rhombohedral ordered YTe0.75S0.25 (space group R-3m) | r2SCAN+rVV10 | principal component of the electric field gradient at the sulfur site: -1.49 ×10²¹ V/m² | quadrupole asymmetry parameter for sulfur: 0.00 | absolute value of eQV_zz/h at the sulfur nucleus: 2.51 MHz | max. NQR freq. (S): 1.25 MHz
Ba4LaSn3O12 (space group Im-3m) | r2SCAN | perceptual lightness L*: 37 | color coordinate a*: -1 | CIELAB b*: -4 | CIELAB chroma: 4
hexagonal Tm8CoIn3 (space group P63mc) | r2SCAN | average net Bader charge per Tm atom: 1.17 e | average net Bader charge per Co atom: -2.78 e | average net Bader charge per In atom: -2.20 e
orthorhombic LaAg (space group Pnma) | r2SCAN | perceptual lightness L*: 79 | color coordinate a*: 3 | CIELAB b*: 8 | CIELAB chroma: 9
monoclinic TlMgVBr6 (space group C2) | r2SCAN+U+rVV10 | formation energy from the elements: -1.22 eV per atom
Ba2Pt4Ga3Si (space group P-4m2) | r2SCAN | average net Bader charge per Ba atom: 1.30 e | average net Bader charge per Pt atom: -1.16 e | average net Bader charge per Ga atom: 0.51 e | average net Bader charge per Si atom: 0.53 e
orthorhombic ScTa2Ru2 (space group Cmcm) | r2SCAN | formation energy from the elements: -0.48 eV per atom
hexagonal MgAl2 (space group P63/mmc) | r2SCAN | V/N: 18.4 Å3/atom
CmBO3 (space group Pnma) | r2SCAN | electron band mass: 21.00 m0
tetragonal CaSb2O4 (space group P42/mbc) | r2SCAN | mn* parallel to the (001) plane: 0.87 m0 | effective electron mass in the c direction: 1.2 m0
CoNi2Zn (space group Cmmm) | r2SCAN | free-carrier plasma frequency: 5.88 eV | square root of the mean-square Fermi velocity: 4.76 ×10⁵ m/s | resistivity–mean free path product (ρλ): 8.19 ×10⁻¹⁶ Ω m² | minimum plasma frequency: 5.14 eV | maximum plasma frequency: 6.40 eV | resistivity–mean free path product along the best axis: 6.57 ×10⁻¹⁶ Ω m²
double perovskite La2CuIrO6 (space group P-1) | r2SCAN | incompressibility: 150 GPa
tetragonal HfSnBi (space group P4/nmm) | r2SCAN+rVV10 | V/N: 24.4 Å3/atom
tetragonal Y3Rh4B4C3 (space group I4/mmm) | r2SCAN | bare Drude plasma energy: 4.64 eV | lowest bare plasma energy over all polarisations: 3.22 eV | lowest plasmon energy: 14.59 eV | fraction of incident sunlight absorbed by an opaque specimen: 44 % | visible light transmittance of a 10 nm film: 31 % | width of the energy range where the principal components of Re ε differ in sign: 0.00 eV
tetragonal La2FeCo3Si4 (space group P-4m2) | r2SCAN | La 5d orbital occupancy per atom: 2.3 | La 5d-band center vs. EF (occupied states): -2.87 eV | La 4f orbital occupancy per atom: 0.2 | La 4f-band center vs. EF (occupied states): -2.00 eV | Fe 3d orbital occupancy per atom: 6.9 | Fe 3d-band center vs. EF (occupied states): -2.21 eV
tetragonal SrMg4In8 (space group I4/mmm) | r2SCAN | mean imaginary part of the interband dielectric function from 800 to 2500 nm: 61
rhombohedral ordered Mg2Sn0.5Si0.5 (space group R-3m) | r2SCAN | Sn 5s orbital occupancy per atom: 1.7 | DOS-weighted average of E − E_VBM over occupied Sn 5s states: -7.82 eV | Sn 5p orbital occupancy per atom: 4.7 | DOS-weighted average of E − E_VBM over occupied Sn 5p states: -2.36 eV | Si 3p orbital occupancy per atom: 4.6 | DOS-weighted average of E − E_VBM over occupied Si 3p states: -2.65 eV
monoclinic C8H8ClNO2 (space group P21) | HSE06 | calculated minimum direct band gap: 3.59 eV | calculated fundamental gap including spin–orbit effects: 3.40 eV
triclinic CuZnP2O7 (space group P-1) | r2SCAN+U | principal component of the electric field gradient at the copper site: -17.7 ×10²¹ V/m² | quadrupole asymmetry parameter for copper: 0.12 | absolute value of eQV_zz/h at the copper nucleus: 94.2 MHz | max. NQR freq. (Cu): 47.2 MHz | principal component of the electric field gradient at the zinc site: 5.87 ×10²¹ V/m² | quadrupole asymmetry parameter for zinc: 0.45
hexagonal ErMnO3 (space group P63cm) | r2SCAN+U | stiffness coefficient c11: 240 GPa | stiffness coefficient c12: 121 GPa | stiffness coefficient c13: 132 GPa | stiffness coefficient c33: 346 GPa | stiffness coefficient c44: 105 GPa
orthorhombic BaYSn3 (space group Cmcm) | r2SCAN | principal component of the electric field gradient at the barium site: -4.80 ×10²¹ V/m² | quadrupole asymmetry parameter for barium: 0.45 | absolute value of eQV_zz/h at the barium nucleus: 27.4 MHz | max. NQR freq. (Ba): 14.2 MHz | principal component of the electric field gradient at the yttrium site: 1.48 ×10²¹ V/m² | quadrupole asymmetry parameter for yttrium: 0.02
tetragonal MgNi5P (space group P4/mmm) | r2SCAN | perceptual lightness L*: 82 | color coordinate a*: 2 | CIELAB b*: 5 | CIELAB chroma: 5
Y8Bi3Te4Se (space group R-3m) | r2SCAN+rVV10 | density of states at the Fermi level: 0.36 per eV per atom
monoclinic Ca3Ga2Ge4O14 (space group C2) | r2SCAN | V/N: 12.2 Å3/atom